First-principles data

We ran GGA-PBEsol on Rh7In (Fm-3m) and found that its bulk modulus is 260 GPa.

We ran PET-OMat-S (machine-learned potential) on InGa5B2As8 (R3m) and found that its bulk modulus is 66 GPa.

We ran SG4 on tetragonal NaZn$_{2}$AlSe$_{4}$ (I$\bar{4}$2m) and found that its bulk modulus is 50 GPa.

We ran GGA-PBEsol on cubic Ca$_{8}$Co (Fm$\bar{3}$m) and found that its bulk modulus is 19 GPa.

When monoclinic MnRuSi$_{2}$ (P2$_{1}$) is calculated with PET-OMat-S (machine-learned potential), the bulk modulus is 166 GPa.

When tetragonal Al$_{3}$Sc$_{2}$In$_{2}$N$_{7}$ (I4/mmm) is calculated with PET-OMat-S (machine-learned potential), the bulk modulus is 185 GPa.

When 9R-ZnS (R3m) is calculated with r²SCAN, the bulk modulus is 78 GPa. Experimentally, ZnS (zincblende, F-43m) has a bulk modulus of 76.37 GPa.

We ran PET-OMat-S (machine-learned potential) on hexagonal Hf$_{3}$Zr$_{3}$PtSb$_{2}$ (P$\bar{6}$2m) and found that its bulk modulus is 119 GPa.